Simulation summary

Q: What does r²SCAN+U shifted to the HSE06 gap give for CrNpF6 (R-3)?
A: The ordinary refractive index at 589 nm is 1.82 and the refractive index at 589 nm for light polarized along c is 1.93.